DFT results

- C10H14FeN4O12 in P-1, external pressure of 2 GPa: r²SCAN+rVV10 (remark: doubtful: two programs disagree under rVV10) max. atomic spin moment ms 3.628 Bohr magnetons
- NiOF3 in C2/m: HSEsol (remark: doubtful: the run may have ended in a false, metastable or unconverged electronic or spin state) max. atomic spin moment ms 1.163 Bohr magnetons
- MnSe in P-3m1, +1% biaxial strain in the (0001) plane: DFT (r2SCAN) max. atomic spin moment ms 4.204 Bohr magnetons
- AuCuFe2O4 in P-6m2, +2.4% biaxial (0001) strain at constant perpendicular cell length: LAK max. atomic spin moment ms 4.148 Bohr magnetons
- CaFe3O4 in Pm-3m, spins parallel: HSEsol max. atomic spin moment ms 3.528 Bohr magnetons
- KV2Br6 in P-31m, opposite spins on successive (11-20) layers: SOGGA max. atomic spin moment ms 2.252 Bohr magnetons
- rhombohedral BiFeO3, +5.4% shear, axes [0001] and [11-20]: vdW-DF-cx max. atomic spin moment ms 3.696 Bohr magnetons [experimental value: unstrained BiFeO3 (R3c): ordered moment 3.8 μB (for Fe, approximate)]
- Cr2AgS4 in Fd-3m, ferromagnetic alignment: mBEEF max. atomic spin moment ms 3.049 Bohr magnetons
- PbMoF6 in P312, ε_[0001] = -1.5%, uniaxial: DFT (r2SCAN) max. atomic spin moment ms 1.713 Bohr magnetons, strain energy 0.161 meV per atom, uniaxial stress (+ tensile, − compressive) -0.380 GPa
- Rb3CrH6 in Fm-3m: PBEsol+SOC max. atomic spin moment ms 2.844 Bohr magnetons, highest atom-resolved orbital moment mL in absolute value 0.018 Bohr magnetons
- PbCoS2 in P4/nmm, in the ferromagnetic phase: DFT (r2SCAN) (remark: doubtful) max. atomic spin moment ms 1.378 Bohr magnetons
- C10H10FeN4O10 in P-1: r²SCAN+rVV10 max. atomic spin moment ms 3.566 Bohr magnetons
- murdochite-type Mg6MnO8, ε_[001] = -1%, uniaxial: DFT (LDA) max. atomic spin moment ms 2.651 Bohr magnetons
- Co2PtSiO4 in Fmm2: optB88-vdW max. atomic spin moment ms 2.417 Bohr magnetons
- KFeSe2 in C2/c, +1.5% biaxial strain in the (001) plane: TASK max. atomic spin moment ms 3.577 Bohr magnetons [experimental value: unstrained KFeSe2 (C2/c): ordered moment 3 μB (for Fe, moment perpendicular to chain)]
- ordered Ta0.5Nb0.5VO3 in R3, opposite spins on successive (0001) layers: hybrid DFT (HSE06) max. atomic spin moment ms 2.384 Bohr magnetons